Formula, Space group, Case, Method, Remark, Formation energy from the elements [eV atom⁻¹]
ReMo2NbS8, "P-6m2, hexagonal", -, LDA, doubtful: it includes the strain energy of another functional's geometry, -0.94
C7Sn, "Cm, monoclinic", -, r2SCAN, doubtful: it includes the strain energy of another functional's geometry, 0.70
AlBNP, "P-6m2, hexagonal", -, PBE+D3, -, -0.53
VMoCo2As4, "P-6m2, hexagonal", -, PET-OMat-S (machine-learned potential), -, -0.28
Ga2InC2, I4/mmm, -, MACE-MPA-0 (machine-learned potential), -, 0.87
Zr4S7Se, R3m, -, PBE, -, -1.53
MoW3GeSi7, "Cm, monoclinic", -, PET-MAD-S 1.6 (machine-learned potential), -, -0.29
ordered W0.5Mo0.5Te2, -, 2D sheet, PBEsol, doubtful: it includes the strain energy of another functional's geometry, -0.12